- MnCrFe8B4Si2 [I4/m]: TPSS (remark: doubtful: it includes the strain energy of another functional's geometry) enthalpy of formation -0.4 eV atom⁻¹
- Al1 B2 N3 [Cm]: DFT-PBE minimum interatomic distance 1.479 angstrom
- Ge1 N4 Si2 [I-42d], B on the Si site, 1 out of 8: DFT-PBEsol substitution energy E_sub 2.5 eV
- ZrO2 (zirconium oxide) [P4_2/nmc], (100) surface, 7.2 Å thin film: DFT-PBEsol ionization energy 5.9 eV
- WTe2 (tungsten telluride), sheet: DFT-PBEsol ionization energy 4.8 eV
- WSnTe4 [Imma]: DFT-PBEsol enthalpy of formation 0.0 eV atom⁻¹
- Mo3 S8 Ta1 [Imm2]: vdW-DF2 (remark: doubtful) density of states within about 0.4 eV of the Fermi energy 0.248 states/eV per atom
- La1 Lu1 Te6 [Amm2], sheet, 2L: PBE+D3(BJ) density of states within about 0.2 eV of the Fermi energy 0.242 states/eV per atom